{"compound": "CuTiSn2S5", "space_group": "Cmc21", "method": "r2SCAN+rVV10", "nearest neighbours (Cu–S) [Å]": 2.27, "nearest neighbours (Ti–S) [Å]": 2.39, "nearest neighbours (Sn–S) [Å]": 2.56}